Calculated properties

formula	space group	system	theory	remark	result
hexagonal rhenium (Re)	P6_3/mmc, No. 194	free-standing (10-10) slab, 0.48 nm thick,, 4 atomic layers, both faces Re-terminated and cut 0.80 Å above the next layer, 300 K, current along [0001]	r²SCAN	not checked against measurements	G_ball/W (ΔEF = -0.2 eV) 7.98 G₀/nm; G_ball/W (ΔEF = -0.1 eV) 7.53 G₀/nm; G_ball/W (ΔEF = +0.1 eV) 7.09 G₀/nm; G_ball/W (ΔEF = +0.2 eV) 7.62 G₀/nm
cubic hafnium(III) nitride (HfN)	Fm-3m, No. 225	free-standing (100) slab, 0.45 nm thick,, 2 atomic layers, 300 K, current along [011]	r²SCAN	not checked against measurements	G_ball/W 7.66 G₀/nm; Sharvin conductance per unit cross section GSh/A 1.32 ×10¹⁵ S/m²; (G_bal/A)/(G_bal/A)_bulk 1.14; (σ/τ)/(σ/τ)_bulk at equal constant τ 0.815
cubic molybdenum (Mo)	Im-3m, No. 229	free-standing (111) slab, 1.18 nm thick,, 13 atomic layers, with 5.8 Cl atoms/nm² adsorbed in an ordered layer on the top face, 300 K, current along [10-1]	PBEsol on rescaled r2SCAN geometries	not checked against measurements	G_ball/W 6.84 G₀/nm; Sharvin conductance per unit cross section GSh/A 0.451 ×10¹⁵ S/m²; (G_bal/A)/(G_bal/A)_bulk 0.365; (σ/τ)/(σ/τ)_bulk at equal constant τ 0.117; ballistic conductance relative to the clean film along the same crystal direction 0.886
CuAl2	I4/mcm	free-standing 3.11 nm thick (110) film, 29 atomic layers, both faces Al-terminated and cut 1.35 Å above the next Al layer, with 4.9 O atoms/nm² adsorbed in an ordered layer on the top face, 300 K, current along [001]	r²SCAN	not checked against measurements	G_ball/W 25.6 G₀/nm; Sharvin conductance per unit cross section GSh/A 0.638 ×10¹⁵ S/m²; (G_bal/A)/(G_bal/A)_bulk 0.572; (σ/τ)/(σ/τ)_bulk at equal constant τ 0.419; ballistic conductance relative to the clean film along the same crystal direction 0.725
cubic gold (Au)	Fm-3m, No. 225	free-standing (111) slab, 1.19 nm thick,, 5 atomic layers, with 6.8 N atoms/nm² adsorbed in an ordered layer on the top face, 300 K, current along [10-1]	PBEsol on rescaled r2SCAN geometries	not checked against measurements	G_ball/W 8.10 G₀/nm; Sharvin conductance per unit cross section GSh/A 0.532 ×10¹⁵ S/m²; (G_bal/A)/(G_bal/A)_bulk 0.580; (σ/τ)/(σ/τ)_bulk at equal constant τ 0.390; ballistic conductance relative to the clean film along the same crystal direction 0.566
trigonal Pd2Al3	P-3m1, No. 164	free-standing (11-20) slab, 0.63 nm thick,, 3 atomic layers, 300 K, current along [1-100]	PBEsol + non-self-consistent spin-orbit coupling on rescaled r2SCAN geometries	not checked against measurements	G_ball/W 5.14 G₀/nm; Sharvin conductance per unit cross section GSh/A 0.630 ×10¹⁵ S/m²; (G_bal/A)/(G_bal/A)_bulk 1.11; (σ/τ)/(σ/τ)_bulk at equal constant τ 0.705
PtAl2	Fm-3m	free-standing 1.25 nm thick (110) film, 6 atomic layers, 300 K, current along [1-10]	PBEsol + non-self-consistent spin-orbit coupling on rescaled r2SCAN geometries	not checked against measurements	G_ball/W (ΔEF = -0.2 eV) 8.88 G₀/nm; G_ball/W (ΔEF = -0.1 eV) 9.17 G₀/nm; G_ball/W (ΔEF = +0.1 eV) 10.1 G₀/nm; G_ball/W (ΔEF = +0.2 eV) 10.5 G₀/nm
tetragonal niobium monoarsenide (NbAs)	I4_1md, No. 109	free-standing (001) slab, 2.95 nm thick,, 20 atomic layers, unlike faces with the top one Nb-terminated, with 8.3 H atoms/nm² adsorbed in an ordered layer on the top face, 300 K, current along the less conductive in-plane <100> axis	PBEsol + non-self-consistent spin-orbit coupling on rescaled r2SCAN geometries	not checked against measurements; functionals differ widely on its moments	G_ball/W 7.74 G₀/nm; Sharvin conductance per unit cross section GSh/A 0.205 ×10¹⁵ S/m²; (G_bal/A)/(G_bal/A)_bulk 4.43; (σ/τ)/(σ/τ)_bulk at equal constant τ 3.38
cubic tantalum(III) nitride (TaN)	Fm-3m, No. 225	free-standing (100) slab, 0.44 nm thick,, 2 atomic layers, 300 K, current along [011]	PBEsol on rescaled r2SCAN geometries	not checked against measurements	G_ball/W 10.4 G₀/nm; Sharvin conductance per unit cross section GSh/A 1.85 ×10¹⁵ S/m²; (G_bal/A)/(G_bal/A)_bulk 1.11; (σ/τ)/(σ/τ)_bulk at equal constant τ 0.871
orthorhombic platinum monosilicide (PtSi)	Pnma, No. 62	free-standing (010) slab, 1.45 nm thick,, 8 atomic layers, 300 K, current along [100]	PBEsol + non-self-consistent spin-orbit coupling on rescaled r2SCAN geometries	not checked against measurements	G_ball/W (ΔEF = -0.2 eV) 7.30 G₀/nm; G_ball/W (ΔEF = -0.1 eV) 7.59 G₀/nm; G_ball/W (ΔEF = +0.1 eV) 7.58 G₀/nm; G_ball/W (ΔEF = +0.2 eV) 7.12 G₀/nm
orthorhombic titanium disilicide (TiSi2)	Cmcm, No. 63	free-standing (001) slab, 1.78 nm thick,, 10 atomic layers, 300 K, current along [100]	RPBE on rescaled r2SCAN geometries	not checked against measurements	G_ball/W 6.60 G₀/nm; Sharvin conductance per unit cross section GSh/A 0.284 ×10¹⁵ S/m²; (G_bal/A)/(G_bal/A)_bulk 0.797; (σ/τ)/(σ/τ)_bulk at equal constant τ 0.699
hexagonal elemental ruthenium (Ru)	P6_3/mmc, No. 194	free-standing (11-20) slab, 0.68 nm thick,, 5 atomic layers, with 5 O atoms/nm² adsorbed in an ordered layer on the top face, 300 K, current along [1-100]	PBEsol on rescaled r2SCAN geometries	not checked against measurements; functionals differ widely on its moments	G_ball/W (ΔEF = -0.2 eV) 5.02 G₀/nm; G_ball/W (ΔEF = -0.1 eV) 5.05 G₀/nm; G_ball/W (ΔEF = +0.1 eV) 5.18 G₀/nm; G_ball/W (ΔEF = +0.2 eV) 5.25 G₀/nm
cubic columbium (Nb)	Im-3m, No. 229	free-standing (110) slab, 1.17 nm thick,, 5 atomic layers, with 6.4 O atoms/nm² adsorbed in an ordered layer on the top face, 300 K, current along [1-1-1]	PBEsol on rescaled r2SCAN geometries	not checked against measurements	G_ball/W (ΔEF = -0.2 eV) 16.6 G₀/nm; G_ball/W (ΔEF = -0.1 eV) 16.6 G₀/nm; G_ball/W (ΔEF = +0.1 eV) 15.2 G₀/nm; G_ball/W (ΔEF = +0.2 eV) 15.4 G₀/nm
tetragonal tantalum monophosphide (TaP)	I4_1md, No. 109	free-standing (001) slab, 0.57 nm thick,, 4 atomic layers, unlike faces with the top one Ta-terminated, with 9 H atoms/nm² adsorbed in an ordered layer on the top face, 300 K, current along the less conductive in-plane <100> axis	PBEsol + non-self-consistent spin-orbit coupling on rescaled r2SCAN geometries	not checked against measurements; the relaxation wasn't fully converged; functionals differ widely on its moments	G_ball/W 3.26 G₀/nm; Sharvin conductance per unit cross section GSh/A 0.446 ×10¹⁵ S/m²; (G_bal/A)/(G_bal/A)_bulk 12.5; (σ/τ)/(σ/τ)_bulk at equal constant τ 7.35
cubic cobalt metal (Co)	Fm-3m, No. 225	free-standing (111) slab, 4 nm thick,, 20 atomic layers, 300 K, current along [10-1]	GGA-PBEsol	not checked against measurements; a lower magnetic state may have been missed	G_ball/W 67.3 G₀/nm; Sharvin conductance per unit cross section GSh/A 1.31 ×10¹⁵ S/m²; (G_bal/A)/(G_bal/A)_bulk 0.785; (σ/τ)/(σ/τ)_bulk at equal constant τ 0.778; majority-spin fraction of the ballistic conductance 39 %
cubic triniobium aluminide (Nb3Al)	Pm-3n, No. 223	free-standing (100) slab, 0.2 nm thick,, 1 atomic layer, both faces Al/Nb-terminated, 300 K, current along the more conductive in-plane <100> axis	RPBE on rescaled r2SCAN geometries	not checked against measurements; functionals differ widely on its moments	G_ball/W 2.94 G₀/nm; Sharvin conductance per unit cross section GSh/A 1.16 ×10¹⁵ S/m²; (G_bal/A)/(G_bal/A)_bulk 1.21; (σ/τ)/(σ/τ)_bulk at equal constant τ 3.62; majority-spin fraction of the ballistic conductance 41 %